DFT results

Within r2SCAN, tetragonal Pb2In2KCs (P4mm) (remark: without LO-TO splitting) is found to have a top optical phonon of 127 cm⁻¹.
Within rev-vdW-DF2, cubic SnAlPd (F-43m) (remark: without LO-TO splitting) is found to have a top optical phonon of 205 cm⁻¹.